According to ωB97X-D3(BJ), the transition state of the gas-phase ligand exchange MoH2(EtCp)2 + Zn(C2H5)2 → MoH(C2H5)(EtCp)2 + ZnH(C2H5) (singlet path) has a Zn-H distance (forming bond) of 1.60 Å and a Zn-H Mayer bond order (forming bond) of 0.79.